[GGA-PBE] tetragonal Ge₃PbSi₂ [I4̄m2] (remark: doubtful): density of electronic states g(E) within roughly 0.2 eV on either side of the Fermi level = 0.080 states/eV per atom
[r²SCAN] rhombohedral HfO₃Pd [R3̄] (remark: doubtful: the cell's symmetry or starting geometry may have kept it from a lower structure): density of electronic states g(E) within roughly 0.2 eV on either side of the Fermi level = 1.104 states/eV per atom
[GGA-PBEsol] monoclinic CN₂Ta₃ [Cm], (010) facet, 5.9 Å film: density of electronic states g(E) within roughly 0.2 eV on either side of the Fermi level = 0.603 states/eV per atom
[r²SCAN] orthorhombic ordered PdGe₀.₅Si₀.₅ [Pmn2₁], (100) facet, 3.5 Å film: density of electronic states g(E) within roughly 0.2 eV on either side of the Fermi level = 0.411 states/eV per atom
[GGA-PBE] pyrite-type palladium diselenide, (010) facet, 6.3 Å film: density of electronic states g(E) within roughly 0.2 eV on either side of the Fermi level = 0.269 states/eV per atom
[GGA-PBE] WSiC2 [R3m], (11-20) surface, 7.8 Å film: density of electronic states g(E) within roughly 0.2 eV on either side of the Fermi level = 0.417 states/eV per atom
[GGA-PBEsol] CeFeSi, (100) film, about 8 Å thick (on the ordered crystal's own axes) (remark: doubtful: the average over energy may be far from the value at the Fermi level itself, and can even change the other way): density of electronic states g(E) within roughly 0.2 eV on either side of the Fermi level = 1.258 states/eV per atom
[GGA-PBEsol] cubic manganese diselenide (MnSe₂) [Pa3̄], (001) facet, 11.6 Å film (remark: not the ground state): density of electronic states g(E) within roughly 0.2 eV on either side of the Fermi level = 0.704 states/eV per atom, near-EF spin polarization = -79.06 %, maximum atom-resolved spin moment = 2.946 μ_B
[GGA-PBEsol] PtCu4 [Immm], (001) surface, 6.5 Å film: density of electronic states g(E) within roughly 0.2 eV on either side of the Fermi level = 0.455 states/eV per atom
[GGA-PBE] Ge₂MoSi₂W, (100) film, about 8 Å thick (on the ordered crystal's own axes): density of electronic states g(E) within roughly 0.2 eV on either side of the Fermi level = 0.661 states/eV per atom
[GGA-PBE] rhombohedral Cu₃Pd₂ [R3̄m], (101̄1) facet, 4.7 Å film: density of electronic states g(E) within roughly 0.2 eV on either side of the Fermi level = 0.830 states/eV per atom
[LDA] tetragonal ordered W₀.₅Mo₀.₅Si₂ [P4/mmm], (110) facet, 9.0 Å film: density of electronic states g(E) within roughly 0.2 eV on either side of the Fermi level = 0.444 states/eV per atom